First-principles data

Formula, Case, Functional, Remark, Activation energy from the adsorbed reactant [eV]
reaction Rh(hfac)(CO)* → Rh(hfac)* + CO* on Rh(100), hfac: hexafluoroacetylacetonate, r2SCAN+rVV10//rev-vdW-DF2, the same calculation in rev-vdW-DF2 missed its lab check, 0.43